{"formula": "AlB3N3P", "sg": "P-6m2", "xc": "DFT (PBE)", "remark": "doubtful: it includes the strain energy of another functional's geometry", "heat of formation [eV atom⁻¹]": 1.5}